Computed values

Co monomer on Ru(0001) with a quarter of the first-layer atoms replaced by Au by transition-state theory on PBEsol with r2SCAN+rVV10's prefactor (remark: not checked against measurements; the added element's arrangement is assumed) => hopping rate per path in the easiest direction at 25 °C 5.2e-05 s⁻¹, hopping rate per path in the easiest direction at 100 °C 0.12 s⁻¹, hopping rate per path in the easiest direction at 250 °C 810 s⁻¹, hopping rate per path in the easiest direction at 400 °C 110000 s⁻¹
W monomer on Cu(100) with a quarter of the first-layer atoms replaced by Ag by transition-state theory on r2SCAN+rVV10 (remark: not checked against measurements; the search for paths was incomplete; the adatom is metastable, as it's lower once it enters or rearranges the surface; the added element's arrangement is assumed) => hopping rate per path in the easiest direction at 25 °C 96 s⁻¹, hopping rate per path in the easiest direction at 100 °C 13000 s⁻¹, hopping rate per path in the easiest direction at 250 °C 3.3e+06 s⁻¹, hopping rate per path in the easiest direction at 400 °C 7.2e+07 s⁻¹